| formula | space group | system | theory | remark | result |
|---|---|---|---|---|---|
| Si-N hydrolysis step in acidic wet etching of SiCN (modeled by the Si(NH2)3-NHSi(CH3)3 cluster) with aqueous H3O⁺ | - | 3 further explicit waters, etchant at 1 mol/L, associative path | LC-ωPBE-D3(BJ)/SMD//B3LYP-D4 | this method missed its lab check | reactant-complex free energy at 25 °C, referenced to the free reactants -31.3 kJ/mol; G(TS1) − G(separated reactants) for Si–O formation at 25 °C -15.2 kJ/mol; Gibbs free energy of the first intermediate (adduct) relative to the separated reactants at 25 °C -21.3 kJ/mol; Gibbs free energy of the second transition state (H transfer) relative to the separated reactants at 25 °C -8.1 kJ/mol; Gibbs free energy change from the separated reactants to the second intermediate, an adduct, at 25 °C -8.4 kJ/mol; Gibbs free energy of TS3 (2 H transfers) relative to the separated reactants at 25 °C -8.7 kJ/mol |
| clean Ge(001)-2×1, strained by −1.5% in its plane | - | reaction Ge2H6(g) → GeH3* + GeH3* (dissociative adsorption; the two halves go to facing atoms of two dimer rows) at whichever two nearby dimer atoms give the lowest path (bare Ge and bare Ge), 2.48 nm² cell | rev-vdW-DF2//r2SCAN+rVV10 | r2SCAN+rVV10 missed its lab check on barriers; a lower path may exist | activation barrier from the adsorbed state 0.61 eV; transition-state energy relative to the separated reactants 0.13 eV; barrier for the reverse reaction 1.33 eV; overall energy barrier (largest rise from any state to a later one) 0.61 eV |
| the reaction Ru(EtCp)2* → Ru(EtCp)* + (EtCp)* on Ru(0001) precovered with 7.5 NH per nm² | - | 1.59 nm² cell | harmonic transition-state theory on rev-vdW-DF2 | this method missed its lab check on clean surfaces' barriers; a lower path, on which other bonds change too, may exist; the path may rise further; only an estimate, as no saddle converged; may be too fast, as any rise to the separated fragments isn't counted | lg(k_fwd/s⁻¹) at 200 °C -8.3; lg(k_fwd/s⁻¹) at 300 °C -4.5; lg(k_fwd/s⁻¹) at 400 °C -1.7; common logarithm of the reaction probability per surface collision from the gas phase at 300 °C, layer blocking not included -13.4 |
| transfer of one H atom from adsorbed CH3C(CH2)CH2 to the Cu(111) surface to leave adsorbed trimethylenemethane (TMM) | - | tmm: trimethylenemethane | harmonic transition-state theory on r2SCAN+rVV10//rev-vdW-DF2 | the same calculation in rev-vdW-DF2 missed its lab check on barriers | lg(k_fwd/s⁻¹) at 200 °C 3.6; lg(k_fwd/s⁻¹) at 300 °C 5.1; lg(k_fwd/s⁻¹) at 400 °C 6.2; base-10 logarithm of the per-site reverse rate constant in s⁻¹ at 300 °C and unit coverages 6.7 |
| gas-phase reaction e + WH4 → WH3⁺ + H + 2e with rearrangement of the fragment ion | - | - | r2SCAN-D4//ωB97X-D3(BJ) | not checked against measurements; a ground state's spin is unsure | thermodynamic threshold (T = 0 K) 11.63 eV |
| amorphous oxide with a metal composition of In:Ga:Zn = 2:3:1 | - | In atom (bonded to 6 O; 3.51 Å from the defect) at an O vacancy (charge 0; the missing O was bonded to 1 In and 2 Ga; nearest metals In at 1.4 Å, Ga at 2.0 Å, Ga at 2.5 Å, Zn at 3.5 Å and Ga at 3.5 Å) | r²SCAN | such values missed their lab check, which had only other elements; a learned potential made the glass | QCC C_Q for In-115 117 MHz; asymmetry parameter of the nuclear quadrupole interaction 0.87 |
| ferroelectric orthorhombic HfO2 | - | Si–Si defect pair (SiHf–SiHf), in its lowest form at each charge | DD-r2SCAN | not checked against measurements | relaxation volume in charge state 0 -8.9 Å3; dE_f/dε for biaxial strain in the (001) plane, tension positive, q = 0 -9 meV/%; slope of defect formation energy vs. axial tensile strain, uniaxial stress in the [100] direction, q = 0 -124 meV/% |
| polar orthorhombic (Pca21) Hf0.5Zr0.5O2 with Ce on 6.25% of the cation sites | - | (001) film at -1% biaxial strain, one quasi-random Hf15Zr15Ce2O64 cell, uniform polarization reversal through the tetragonal structure | r2SCAN+rVV10 | - | average displacement of the anions with respect to the cations 0.572 Å; effective charge of an anion over its travel -1.99 e |
| Cu interstitial in a-Y2Si2O7 | - | charge +1, Fermi level at mid-gap, mean over cells' lowest sites | PBEsol on r2SCAN geometries | not checked against measurements; a learned potential made the glass; the glass settled further in some cells | insertion energy relative to bulk Cu 1.29 eV; solution energy with a gas-phase Cu atom as reference -2.78 eV |
| gas-phase reaction HfCl3(NC4H8) → HfCl3 + NC4H8 | - | NC4H8: pyrrolidino | a collision-limit estimate on ωB97M(2)//PBE0-D3(BJ) | not checked against measurements | log10 k∞ (s⁻¹), upper bound, 200 °C -26.0; log10 k∞ (s⁻¹), upper bound, 300 °C -18.1; log10 k∞ (s⁻¹), upper bound, 400 °C -12.6 |
| AlH3Cl on the (111) surface of rhodium | - | - | optB88-vdW//rev-vdW-DF2 | the same calculation in rev-vdW-DF2 missed its lab check | ΔEf (vs. Al(s), HCl(g), H2(g)) -4.29 eV |
| SiC | P6_3mc, hexagonal | Zr_Si substitutional defect at a (0001) double Shockley SF (DSSF) with (6,2) stacking, 4H polytype, Zhdanov numbers counted towards the Si face, charge 0 | r2SCAN (VASP) | - | relaxation volume Ω_rel in the bulk-like region distant from the fault 10.8 Å3 |
| Si(OEt)4 adsorbed on TiN(111), with a full layer of O in the places of the next N | - | coverage 0.68 per nm², intact | r2SCAN+rVV10 | an idealized termination; a bond of the surface opens | deformation energy of the substrate 1.65 eV; adsorbate preparation energy 0.55 eV; ΔE_int of the deformed adsorbate and slab -3.97 eV; nonlocal dispersion contribution to the adsorption energy -0.71 eV |
| amorphous oxide with a metal composition of In:Ga:Zn = 3:1:1 | - | O atom (bonded to 4 In; 3.47 Å from the defect) at an O vacancy (charge +2; the missing O was bonded to 2 In and 2 Zn; nearest metals In at 2.0 Å, Zn at 2.3 Å, Zn at 2.3 Å, In at 3.0 Å and Zn at 3.4 Å) | LAK on r2SCAN geometries | such values missed their lab check; a learned potential made the glass; includes a lasting rearrangement of the glass | oxygen-17 quadrupolar coupling C_Q -2.61 MHz |
| low quartz (SiO2) | - | Se atom occupying an O lattice site (SeO), charge +1, spin 1/2, about C1 symmetry, nucleus: Se with 2 Si at 2.28 to 2.30 Å, part of the defect and with the most spin | HSE06 | - | Voronoi spin population of the atom 0.820 electrons; Ns↑ − Ns↓ in the atom's PAW sphere 0.011 electrons; PAW-sphere p spin population of the atom 0.532 electrons; Nd↑ − Nd↓ in the atom's PAW sphere 0.001 electrons |
| a shorted capacitor of wurtzite Al0.75Sc0.25N (0001) between Ni(111) electrodes | - | 8 cation planes thick, ordered alloy with zigzag chains of the rarer cation, fcc Ni strained to fit the film, abrupt single-domain model | PBEsol on r2SCAN+rVV10 geometries | the same calculation in r2SCAN+rVV10 missed its lab check; includes any change in the interface's bonding | n-type Schottky barrier for P away from the electrode relative to P toward it -0.28 eV |